First-principles data

## Bi4GeSe7 in P-3m1, neutral Se vacancy, selenium-rich environment
r²SCAN+D4 results
E_f: 1.81 eV

## MoTeO6 in R-3, neutral O vacancy, oxygen-rich environment
r2SCAN meta-GGA results
E_f: 1.38 eV

## Hf2Cr2C3 in C2/m, neutral C vacancy, carbon-rich environment
r2SCAN meta-GGA results
E_f: 1.96 eV

## SbAsS3 in P21/c, neutral Sb vacancy, antimony-rich environment
r²SCAN+rVV10 results
E_f: 2.00 eV

## HfSnS3 in R-3, neutral S vacancy, sulfur-rich environment
HSE06+D3 results
E_f: 3.42 eV

## La2Ti2O7 in P21, neutral O vacancy, O-rich
r2SCAN meta-GGA results
E_f: 5.87 eV

## TlAgMgCdSe4 in P2221, neutral Tl vacancy, thallium-rich environment
r2SCAN meta-GGA results
E_f: 2.67 eV

## La4CuAl3O12 in P21/c, neutral O vacancy, oxygen-rich environment
r2SCAN meta-GGA results
E_f: 1.55 eV

## CuHgZn2InS5 in P1, neutral Cu vacancy, copper-rich environment
r2SCAN meta-GGA results
E_f: 0.90 eV

## ScNi3 in P-4m2, neutral Ni vacancy, nickel-rich environment
r2SCAN meta-GGA results
E_f: 1.14 eV

## NaSr5GeSe5 in Pm, neutral Se vacancy, selenium-rich environment
r2SCAN meta-GGA results
E_f: 4.76 eV

## Zr2Re7N14 in C2221, neutral N vacancy, nitrogen-rich environment
DFT (PBEsol) results
E_f: 0.59 eV

## Cs2Ag3Cu3Ge8Si6S24 in P2, neutral Ge vacancy, germanium-rich environment
r²SCAN+rVV10 results
E_f: 2.28 eV

## Zr8C3N2 in C2/m, neutral N vacancy, nitrogen-rich environment
r2SCAN meta-GGA results
E_f: 4.63 eV

## MgHfGe3O9 in P-1, neutral O vacancy, O-rich
r2SCAN meta-GGA results
E_f: 4.33 eV

## K12BaY13BiS25 in P1, neutral S vacancy, sulfur-rich environment
r2SCAN meta-GGA results
E_f: 4.73 eV

## MgZn10Al18HfO40 in C2/m, neutral O vacancy, oxygen-rich environment
r2SCAN meta-GGA results
E_f: 5.42 eV

## LiSi2N3 in Cmc21, neutral N vacancy, nitrogen-rich environment
r2SCAN meta-GGA results
E_f: 5.38 eV

## KBa4AuS4 in I4/mmm, neutral S vacancy, sulfur-rich environment
r2SCAN meta-GGA results
E_f: 4.72 eV

## Ba2ZnNiO5 in P-62m, neutral O vacancy, oxygen-rich environment
r²SCAN+U results
E_f: 0.97 eV

## Tl4Ag3AuTi2Te8 in P222, neutral Ag vacancy, silver-rich environment
r²SCAN+rVV10 results
E_f: 0.54 eV

## Li4MgZr3N6 in Cm, neutral N vacancy, N-rich
r2SCAN meta-GGA results
E_f: 4.16 eV

## Zn5Te4Se in P3m1, neutral Te vacancy, Te-rich
r²SCAN+rVV10 results
E_f: 3.31 eV

## Pb2Sc4TiO12 in P-1, neutral O vacancy, oxygen-rich environment
r2SCAN meta-GGA results
E_f: 1.65 eV

## Gd7Rh17 in P-43m, neutral Rh vacancy, rhodium-rich environment
r2SCAN meta-GGA results
E_f: 0.22 eV

## GeSi in R-3m, neutral Ge vacancy, germanium-rich environment
r2SCAN meta-GGA results
E_f: 3.08 eV

## NaBiS2 in C2/m, neutral Bi vacancy, bismuth-rich environment
r²SCAN+rVV10 results
E_f: 3.35 eV

## NiAl2O4 in Imma, neutral O vacancy, O-rich
r²SCAN+U results
E_f: 6.46 eV

## orthorhombic CaZrO3 in Pnma, neutral O vacancy, O-rich
r2SCAN meta-GGA results
E_f: 7.15 eV

## Sr15B4N14 in P4, neutral N vacancy, nitrogen-rich environment
r2SCAN meta-GGA results
E_f: 0.42 eV

## Mn2W3N5 in P-6m2, neutral N vacancy, nitrogen-rich environment
r2SCAN meta-GGA results
E_f: 0.92 eV

## Al2VO4 in Imma, neutral vanadium vacancy, vanadium-rich environment
r²SCAN+U results
E_f: 0.69 eV